[LAK] AgCuIn in No. 187: calculated band gap = 0.0 eV
[PBEsol] RbSnBi in No. 186 (remark: without LO-TO splitting): highest zone-center phonon = 148 cm⁻¹
[EAM (force field)] MgTi3Fe4 in R-3m: volume = 15 Å³ per atom
[HSE06] Mg₄Sn₃GeAs₈ in No. 1: lattice constant a = 6.920 Å, lattice constant b = 7.278 Å, lattice constant c = 8.530 Å, density = 4.350 g/cm³, mean distance to the nearest neighbour = 2.549 Å, shortest distance from Ge to its first shell of neighbours = 2.434 Å
[r2SCAN] Ba₃Ta₂CrO₉ in No. 12: magnetic moment = 0.3 μB per atom
[vdW-DF-C09] AuCu₄ in No. 139: density of states within about 0.2 eV of the Fermi level = 0.279 states/eV per atom
[r2SCAN] K₄NaLiB₂P₄ in No. 8, at a pressure of 2 GPa: longest distance from B to its first shell of neighbours = 1.761 Å, change in volume = -7.127 %
[evGW0@r2SCAN] Si2H2Cl4 in P21/c: calculated smallest direct gap = 7.722 eV
[HSE06] TiIn3C3 in P63/mmc (remark: doubtful: a missing or small moment may come from starting with too little spin, or none): volume = 15 Å³ per atom
[PBEsol] Zr₂BiAs in No. 166: elastic Debye temperature = 289.9 K
[PET-OMat-S (machine-learned potential)] CaNiN in No. 131: formation energy = -0.7 eV per atom
[HSE06] Cr₂OSBr₂ in No. 59: largest spin moment on one atom = 3.061 μB
[LDA] MoReSe₄ in No. 187: magnetic moment = 0.0 μB per atom
[HSE06] Ag2InSbSe4 in Cmme: calculated band gap = 0.0 eV
[HSE06] Ba₂TaPbO₆ in No. 123: density of states within about 0.2 eV of the Fermi level = 0.067 states/eV per atom, shear modulus (Hill average) = 68.80 GPa, Young's modulus (Hill average) = 172.7 GPa, elastic constant C11 = 272.7 GPa, elastic constant C12 = 71.17 GPa, elastic constant C13 = 49.53 GPa
[HSE06] Bi₂YS₄I in No. 12: calculated band gap = 2.0 eV
[PET-OMAD-S (machine-learned potential)] ZrNb2AlC2 in P63/mmc (remark: without LO-TO splitting): highest zone-center phonon = 599 cm⁻¹
[LDA] Ag3BiSe4 in Pc (remark: doubtful: it includes the strain energy of another functional's geometry): energy relative to the I-42m order = 17.20 meV/atom
[LDA] Co₇Pt in No. 225, +2% biaxial strain parallel to (001): density of states within about 0.2 eV of the Fermi level = 1.252 states/eV per atom, spin polarisation near the Fermi level = -67.10 %, largest spin moment on one atom = 1.738 μB
[AM05] TlPbGeO3F in P-6m2, at 15 GPa: calculated smallest direct gap = 2.470 eV
[rev-vdW-DF2] GeSi10C3 in R3m: volume = 17 Å³ per atom
[HSEsol] MgCd3SeTe3 in P3m1, -2.4% biaxial strain in the (0001) plane: onset of strong absorption (10 per μm) = 3.048 eV, reflectance at 589 nm = 21.72 %, refractive index at 589 nm = 2.740, extinction coefficient at 589 nm = 0.114, refractive index at 193 nm = 1.843, extinction coefficient at 193 nm = 2.143
[PET-OMat-S (machine-learned potential)] CuInSn in No. 166: lowest optical phonon at the zone centre (negative if imaginary) = 26.66 cm⁻¹
[LDA] Mo₂SSe₂Te in No. 156, +3% biaxial strain parallel to (0001) (remark: doubtful: the gap is so narrow that the bands may be crossed or inverted): calculated smallest direct gap = 0.432 eV
[r2SCAN] PrSeCl in No. 129 (remark: doubtful): electron effective mass = 3.66 electron masses
[optB88-vdW+SOC] Cr₂Ru₃Sn in No. 123: density of states within about 0.2 eV of the Fermi level = 1.133 states/eV per atom, largest spin moment on one atom = 1.411 μB, largest orbital moment on one atom, in size = 0.021 μB
[PBEsol] CuAlSe₂ in No. 160: energy relative to the I-42d order = 83.84 meV/atom
[PBEsol] MnRh₂Ni₆ in No. 12: density of states within about 0.2 eV of the Fermi level = 1.654 states/eV per atom, spin polarisation near the Fermi level = -3.36 %, largest spin moment on one atom = 2.646 μB
[PBEsol] pyrochlore Lu₂Sn₂O₇, at a pressure of 4 GPa: volume = 12 Å³ per atom
[HSE06+D3] C₁₂H₁₄N₄O₂ in No. 14, at a pressure of 1.5 GPa: calculated smallest direct gap = 4.260 eV, hole mass (harmonic mean over directions) = 5.980 m_e
[G0W0+BSE] HgSnF₆ in No. 148: binding energy of the lowest direct exciton = 1.182 eV, refractive index at 589 nm with excitons = 1.558
[PBEsol] TbTlS₂ in No. 166: formation energy = -1.5 eV per atom